Computed values

| Crystal | Space group | expt. | Method | Result |
|---|---|---|---|---|
| BeSe | P63/mmc | BeSe (F-43m): cohesive energy 725 kJ/mol, or 3.76 eV per atom (heats of formation); BeSe (sphalerite, F-43m): density 4.315 g/cm³ | r²SCAN | ρ 4.92 g/cm3; decomposition energy (negative if stable) 565 meV per atom; energy of cohesion 3.54 eV atom⁻¹ |
| Li7MgB7 | P-6m2 | - | r²SCAN | ρ 1.60 g/cm3; decomposition energy (negative if stable) 45 meV per atom; energy of cohesion 3.92 eV atom⁻¹; DOS at EF 0.15 per eV per atom |
| InGa3TeSe3 | R3m | - | r²SCAN+rVV10 | ρ 5.25 g/cm3; decomposition energy (negative if stable) 24 meV per atom; energy of cohesion 3.39 eV atom⁻¹ |
| NaCl-type tin monoarsenide | - | - | r²SCAN+rVV10 | ρ 6.85 g/cm3; decomposition energy (negative if stable) -8 meV per atom; energy of cohesion 3.35 eV atom⁻¹; DOS at EF 0.30 per eV per atom |